Simulation summary

hybrid DFT (HSE06) predicts that iridium replacing gallium (Ir_Ga) in monoclinic InGaZnO₄ (IGZO) (space group P2/m, No. 10) (cation-ordered structure, total magnetic moment 0 μB for q = +2 and 1 μB for q = +1) (remark: such values missed their lab check) has an E(q = +2, R_eq of q = +1) − E(q = +2, R_eq of q = +2) of 1.15 eV, a Huang–Rhys factor on the q = +2 potential energy surface, starting from the q = +1 structure of 33, an effective vibrational energy ħΩ of the charge +2 state along the +2/+1 configuration coordinate of 30 meV, an E(q = +1, R_eq of q = +2) − E(q = +1, R_eq of q = +1) of 1.27 eV, a Huang–Rhys factor on the q = +1 potential energy surface, starting from the q = +2 structure of 35 and an effective vibrational energy ħΩ of the charge +1 state along the +2/+1 configuration coordinate of 32 meV.
DFT (r2SCAN) gives an iridium interstitial defect (Irᵢ) in β-silicon nitride (net magnetization 2 μB (q = +1), 1 μB (q = 0)) (remark: such values missed their lab check) an E(q = +1, R_eq of q = 0) − E(q = +1, R_eq of q = +1) of 1.53 eV, a Huang–Rhys factor on the q = +1 potential energy surface, starting from the q = 0 structure of 97, an effective vibrational energy ħΩ of the charge +1 state along the +1/0 configuration coordinate of 14 meV, an E(q = 0, R_eq of q = +1) − E(q = 0, R_eq of q = 0) of 1.12 eV, a Huang–Rhys factor on the q = 0 potential energy surface, starting from the q = +1 structure of 63 and an effective vibrational energy ħΩ of the charge 0 state along the +1/0 configuration coordinate of 15 meV.
HISS gives Tc on Ga's site in beta-Ga2O3 (space group C2/m) (on the Ga site with 6 O neighbours at a mean 2.00 Å, net spin 1 μB at charge +3 and 2 μB at charge +2, in a metastable form at charge +3) (remark: such values missed their lab check) an E(q = +3, R_eq of q = +2) − E(q = +3, R_eq of q = +3) of 1.02 eV, a Huang–Rhys factor on the q = +3 potential energy surface, starting from the q = +2 structure of 28, an effective vibrational energy ħΩ of the charge +3 state along the +3/+2 configuration coordinate of 30 meV, an E(q = +2, R_eq of q = +3) − E(q = +2, R_eq of q = +2) of 1.16 eV, a Huang–Rhys factor on the q = +2 potential energy surface, starting from the q = +3 structure of 31 and an effective vibrational energy ħΩ of the charge +2 state along the +3/+2 configuration coordinate of 31 meV.
DD-r2SCAN gives the hydrogen-zinc pair (Hᵢ–Zn_Si) in Si (silicon) (net magnetization 1 μB (q = 0), 0 μB (q = -1)) (remark: from an extrapolated curve; such values missed their lab check) an E(q = 0, R_eq of q = -1) − E(q = 0, R_eq of q = 0) of 0.10 eV and a Huang–Rhys factor on the q = 0 potential energy surface, starting from the q = -1 structure of 4.4.
DD-r2SCAN gives nitrogen replacing oxygen (N_O) in monoclinic hafnia (space group P2₁/c, No. 14) (O site surrounded by 3 Hf atoms averaging 2.08 Å away, m_tot(q = +3) = 0 μB, m_tot(q = +2) = 1 μB, q = +2 not in its ground-state configuration) (remark: one charge is never the lowest (negative U); a lower electronic state was found; such values missed their lab check) an E(q = +3, R_eq of q = +2) − E(q = +3, R_eq of q = +3) of 2.00 eV and an E(q = +2, R_eq of q = +3) − E(q = +2, R_eq of q = +2) of 4.24 eV.
DD-r2SCAN predicts that Cd on Si's site in alpha-quartz SiO2 (space group P3221) (net spin 1 μB at charge +1 and 0 μB at charge 0) (remark: it has rearranged away from the named sites; the same atoms are lower as another defect; such values missed their lab check) has an E(q = +1, R_eq of q = 0) − E(q = +1, R_eq of q = +1) of 1.57 eV, a Huang–Rhys factor on the q = +1 potential energy surface, starting from the q = 0 structure of 58, an effective vibrational energy ħΩ of the charge +1 state along the +1/0 configuration coordinate of 22 meV, an E(q = 0, R_eq of q = +1) − E(q = 0, R_eq of q = 0) of 1.72 eV, a Huang–Rhys factor on the q = 0 potential energy surface, starting from the q = +1 structure of 53 and an effective vibrational energy ħΩ of the charge 0 state along the +1/0 configuration coordinate of 28 meV.
hybrid DFT (HSE06) gives Sb on Ga's site in wurtzite GaN (space group P63mc) (net spin 0 μB at charge +2 and 1 μB at charge +1) (remark: such values missed their lab check) an E(q = +2, R_eq of q = +1) − E(q = +2, R_eq of q = +2) of 0.85 eV, a Huang–Rhys factor on the q = +2 potential energy surface, starting from the q = +1 structure of 15, an effective vibrational energy ħΩ of the charge +2 state along the +2/+1 configuration coordinate of 51 meV, an effective vibrational energy ħΩ of the charge +1 state along the +2/+1 configuration coordinate of 42 meV and a FWHM at 0 K of the luminescence from hole capture by a centre of charge +1 of 0.52 eV.
HISS predicts that Cl on C's site in 4H-SiC (space group P63mc) (on the hexagonal site of C, net spin 1 μB at charge +2 and 0 μB at charge +1) (remark: the spin is unsure; such values missed their lab check) has an E(q = +2, R_eq of q = +1) − E(q = +2, R_eq of q = +2) of 0.56 eV, a Huang–Rhys factor on the q = +2 potential energy surface, starting from the q = +1 structure of 8.3, an effective vibrational energy ħΩ of the charge +2 state along the +2/+1 configuration coordinate of 62 meV, an E(q = +1, R_eq of q = +2) − E(q = +1, R_eq of q = +1) of 0.39 eV, a Huang–Rhys factor on the q = +1 potential energy surface, starting from the q = +2 structure of 5.7 and an effective vibrational energy ħΩ of the charge +1 state along the +2/+1 configuration coordinate of 61 meV.
DD-r2SCAN gives the phosphorus vacancy (V_P) in InP (indium(III) phosphide) (net magnetization 1 μB (q = +2), 0 μB (q = +1)) (remark: one charge is never the lowest (negative U); such values missed their lab check) an E(q = +1, R_eq of q = +2) − E(q = +1, R_eq of q = +1) of 0.65 eV.
HISS gives a vacancy of O in monoclinic ZrO2 (space group P21/c) (on the O site with 4 Zr neighbours at a mean 2.21 Å, net spin 1 μB at charge +1 and 0 μB at charge 0, in a metastable form at charge +1) (remark: such values missed their lab check) an E(q = +1, R_eq of q = 0) − E(q = +1, R_eq of q = +1) of 0.96 eV, a Huang–Rhys factor on the q = +1 potential energy surface, starting from the q = 0 structure of 22, an effective vibrational energy ħΩ of the charge +1 state along the +1/0 configuration coordinate of 36 meV, an E(q = 0, R_eq of q = +1) − E(q = 0, R_eq of q = 0) of 0.95 eV, a Huang–Rhys factor on the q = 0 potential energy surface, starting from the q = +1 structure of 21 and an effective vibrational energy ħΩ of the charge 0 state along the +1/0 configuration coordinate of 37 meV.
hybrid DFT (HSE06) gives platinum replacing gallium (Pt_Ga) in CuAu-I ordered InGaAs₂ (net magnetization 1 μB (q = 0), 0 μB (q = -1)) (remark: such values missed their lab check) an E(q = 0, R_eq of q = -1) − E(q = 0, R_eq of q = 0) of 0.17 eV, a Huang–Rhys factor on the q = 0 potential energy surface, starting from the q = -1 structure of 17, an effective vibrational energy ħΩ of the charge 0 state along the 0/-1 configuration coordinate of 9 meV, an E(q = -1, R_eq of q = 0) − E(q = -1, R_eq of q = -1) of 0.15 eV, a Huang–Rhys factor on the q = -1 potential energy surface, starting from the q = 0 structure of 16 and an effective vibrational energy ħΩ of the charge -1 state along the 0/-1 configuration coordinate of 8 meV.
HISS predicts that iron replacing aluminum (Fe_Al) in α-aluminum oxide (total magnetic moment 4 μB for q = +1 and 5 μB for q = 0, metastable configuration at q = +1) (remark: such values missed their lab check) has an E(q = +1, R_eq of q = 0) − E(q = +1, R_eq of q = +1) of 1.18 eV, a Huang–Rhys factor on the q = +1 potential energy surface, starting from the q = 0 structure of 17, an effective vibrational energy ħΩ of the charge +1 state along the +1/0 configuration coordinate of 61 meV, an E(q = 0, R_eq of q = +1) − E(q = 0, R_eq of q = 0) of 1.47 eV, a Huang–Rhys factor on the q = 0 potential energy surface, starting from the q = +1 structure of 20 and an effective vibrational energy ħΩ of the charge 0 state along the +1/0 configuration coordinate of 65 meV.